First-principles data

Task: estimate the r2SCAN on HSE06 geometries result for Fe_Hf in monoclinic HfO2 (charge -2, spin 2, about C1 symmetry, nucleus: Hf with 7 O at 1.96 to 2.29 Å, 3.85 Å from the atom with the most spin) (remark: hardly checked against measurements for such a metal; the isotropic part lacks core polarization).
Answer: A_iso(¹⁷⁷Hf) 3.06 MHz and axial part (A∥ − A_iso)/2 of the ¹⁷⁷Hf hyperfine tensor 0.16 MHz